First-principles data

DFT (PBEsol) gives the (100) AgF3K surface (Pnma) (film thickness 12.3 Å) a density of states within about 0.2 eV of the Fermi level of 0.235 states/eV per atom. HISS predicts that the (110) surface of MgY2Sc (P4mm) (12.4 Å film) has a density of states within about 0.2 eV of the Fermi level of 1.034 states/eV per atom.